First-principles data

With r²SCAN, we obtain for Bi2GeO5 (space group Cmc21) a m*_DOS,e of 0.61 mₑ, an electron effective mass in the lightest direction of 0.41 mₑ, an effective electron mass mn* in the direction of largest mass of 1.52 mₑ, a splitting between the lowest and next conduction bands at the conduction band minimum of 1.20 eV, a hole DOS mass of 2.79 mₑ and a mh* along the lightest direction of 0.89 mₑ.
Calculations on NaZnSi (space group P4/nmm) with r²SCAN yield a cell volume per atom of 20 Å³ per atom.
With r²SCAN, we obtain for BaSr3H4I4 (space group Pmm2) an electronic dielectric permittivity εel (r2SCAN meta-GGA) of 4.16.
With r²SCAN, for the best-conducting or the mean polarisation, we obtain for Li3Cu6Cl5 (space group P4/mmm) (remark: above a zero of ε1 at 1.26 eV that is too damped to count) a lowest plasmon energy ħω_p (highest-conductivity or averaged polarization) of 17.55 eV.